First-principles data

DFT (r2SCAN) predicts that MgZnHgTe3 (Imm2) has a ρ$_{calc}$ of 5.726 g/cm³, an average nearest-neighbour interatomic distance of 2.736 Å, a cell parameter a of 4.505 Å, a cell length b of 4.521 Å, a c of 19.17 Å and a mean bond length at the Zn site for 4-fold coordination of 2.681 Å.
DFT-PBE predicts that CdZnSeS (P-4m2) (2 + 2 superlattice) has a ρ$_{calc}$ of 4.860 g/cm³, an average nearest-neighbour interatomic distance of 2.474 Å, a cell parameter a of 4.099 Å, a c of 11.75 Å, a mean bond length at the Se site for 4-fold coordination of 2.567 Å and a mean bond length at the S site for 4-fold coordination of 2.482 Å.
DFT-PBEsol gives PdNiCo$_2$GeSi$_3$ (Pm) (superlattice period 2 + 2) a ρ$_{calc}$ of 7.250 g/cm³, an average nearest-neighbour interatomic distance of 2.293 Å, a cell parameter a of 5.930 Å, a cell length b of 3.214 Å, a c of 10.57 Å and a cell angle beta (conventional cell) of 90.19 deg.
DFT-PBE predicts that ordered HgS$_{0.75}$Se$_{0.25}$ (Amm2) has a ρ$_{calc}$ of 7.259 g/cm³, an average nearest-neighbour interatomic distance of 2.611 Å, a cell parameter a of 4.288 Å, a cell length b of 8.588 Å and a mean bond length at the Hg site for 4-fold coordination of 2.629 Å.
DFT-PBEsol predicts that SnPdTe$_2$ (P2$_1$/m) has a ρ$_{calc}$ of 7.381 g/cm³, an average nearest-neighbour interatomic distance of 2.685 Å, a cell parameter a of 6.883 Å, a cell length b of 4.450 Å, a c of 7.314 Å and a cell angle beta (conventional cell) of 105.3 deg.
PBE+D3(BJ) gives ordered PtSe$_{0.5}$S$_{0.5}$Te (P3m1) (superlattice period 2 + 2) a ρ$_{calc}$ of 9.986 g/cm³, an average nearest-neighbour interatomic distance of 2.577 Å, a cell parameter a of 3.877 Å, a c of 19.33 Å, a mean bond length at the Se site for 3-fold coordination of 2.576 Å and a mean bond length at the S site for 3-fold coordination of 2.511 Å.
DFT (r2SCAN) gives TiVGe2 (Immm) a ρ$_{calc}$ of 6.722 g/cm³, an average nearest-neighbour interatomic distance of 2.559 Å, a cell parameter a of 3.541 Å, a cell length b of 4.579 Å, a c of 7.436 Å and a mean bond length at the Ge site for 12-fold coordination of 2.804 Å.
DFT-PBEsol gives PtIr (P$\bar{3}$m1) (superlattice period 4 + 4) a ρ$_{calc}$ of 22.03 g/cm³, an average nearest-neighbour interatomic distance of 2.703 Å, a cell parameter a of 2.727 Å, a c of 18.13 Å, a mean bond length at the Ir site for 12-fold coordination of 2.717 Å and a mean bond length at the Pt site for 12-fold coordination of 2.770 Å.
DFT-PBE gives Ga$_3$Al$_3$Sb$_2$As$_4$ (Pc) (superlattice period 2 + 2) a ρ$_{calc}$ of 4.469 g/cm³, an average nearest-neighbour interatomic distance of 2.515 Å, a cell parameter a of 10.25 Å, a cell length b of 8.360 Å, a c of 7.228 Å and a cell angle beta (conventional cell) of 90.05 deg.
DFT-PBEsol gives GaAlAsP (P-4m2) (4 + 4 superlattice) a ρ$_{calc}$ of 3.909 g/cm³, an average nearest-neighbour interatomic distance of 2.405 Å, a cell parameter a of 3.936 Å, a c of 22.22 Å, a mean bond length at the P site for 4-fold coordination of 2.379 Å and a mean bond length at the As site for 4-fold coordination of 2.439 Å.
PBE+D3(BJ) predicts that SnVS$_4$ (P2/m) has a ρ$_{calc}$ of 4.233 g/cm³, an average nearest-neighbour interatomic distance of 2.407 Å, a cell parameter a of 5.418 Å, a cell length b of 3.442 Å, a c of 6.268 Å and a cell angle beta (conventional cell) of 90.80 deg.
DFT-PBE predicts that TiTaV$_2$C$_4$ (P2/m) (superlattice period 1 + 1) has a ρ$_{calc}$ of 7.980 g/cm³, an average nearest-neighbour interatomic distance of 2.124 Å, a cell parameter a of 5.245 Å, a cell length b of 3.036 Å, a c of 5.251 Å and a cell angle beta (conventional cell) of 109.5 deg.